formula  case  method  remark  binding energy (positive if bound) relative to interstitial F 8.8 Å into the Si0.5Ge0.5 (Fermi level at the VBM of Si0.5Ge0.5) [eV]  binding energy (positive if bound) relative to interstitial F 8.8 Å into the Si0.5Ge0.5 (Fermi level at mid-gap of Si0.5Ge0.5) [eV]  binding energy (positive if bound) relative to interstitial F 8.8 Å into the Si0.5Ge0.5 (Fermi level at the CBM of Si0.5Ge0.5) [eV]
a Ge dangling bond (backed by two Si and one Ge) with added F near the interface of SiO2 on relaxed Si0.5Ge0.5(001)  0.9 Å into the Si0.5Ge0.5 from interface 1  HSE06  one site in one model; the site was built around H, so may be tight; a lower structure may be missing; not checked against measurements  1.74  2.04  1.16